Computed values

- wurtzite gallium mononitride (#186), Ca at the Ga position adjacent to Sc at the Ga position, q = -1: r2SCAN meta-GGA Ga Bader charge (one atom, 3.9 Å from the defect center) 1.60 e, mean QTAIM charge q(Ga) of 2 atoms 4.2 Å from the centre of the defect 1.61 e, N Bader charge (one atom, 4.5 Å from the defect center) -1.63 e, mean QTAIM charge q(Ga) of 2 atoms 4.6 Å from the centre of the defect 1.60 e
- beta-gallia, Li at the Ga position adjacent to a vacancy on the O sublattice, charge -2, on the O site with 3 Ga at 1.84 to 1.94 Å and the Ga site with 6 O at 1.94 to 2.07 Å, atom: Ga with 3 O at 1.90 to 1.95 Å and 1 Ga at 2.46 Å, 1.6 Å from the defect: r2SCAN meta-GGA (remark: the vacancy's electrons may be shared out unevenly) ground-state Bader charge of Ga 1.30 e, Bader charge difference Δq of Ga (defective minus pristine crystal) -0.61 e
- cubic gallium monoarsenide, Ni interstitial defect, charge 0, atom: Ga with 1 Ni at 2.42 Å and 4 As at 2.44 to 2.52 Å, 2.4 Å from the defect: r2SCAN meta-GGA ground-state Bader charge of Ga 0.63 e, Bader charge difference Δq of Ga (defective minus pristine crystal) -0.04 e
- zinc-blende GaSb (F-43m), Ga on Sb's site next to Te on Sb's site, charge -1: r2SCAN meta-GGA Ga Bader charge (one atom, 4.7 Å from the defect center) 0.37 e, mean QTAIM charge q(Sb) of 4 atoms 5.7 Å from the centre of the defect -0.32 e, Sb Bader charge (one atom, 6.4 Å from the defect center) -0.32 e
- 3C-gallium monophosphide, Te at the P position adjacent to a vacancy on the P sublattice, q = +2: r2SCAN meta-GGA Ga Bader charge (one atom, 1.5 Å from the defect center) 0.43 e, mean QTAIM charge q(P) of 2 atoms 3.3 Å from the centre of the defect -0.80 e, mean QTAIM charge q(Ga) of 4 atoms 3.3 Å from the centre of the defect 0.74 e, mean QTAIM charge q(P) of 2 atoms 3.4 Å from the centre of the defect -0.78 e, Ga Bader charge (one atom, 3.7 Å from the defect center) 0.59 e, Ga Bader charge (one atom, 4.4 Å from the defect center) 0.76 e